First-principles data

compound & symmetry & case & functional & cleavage energy [meV/Å²] & tensile surface stress averaged over directions [N/m] \\
\hline
SrCu & P63/mmc & (0001) surface, ending in Sr over 2 Cu & r2SCAN+rVV10 & 48.1 & -0.2 \\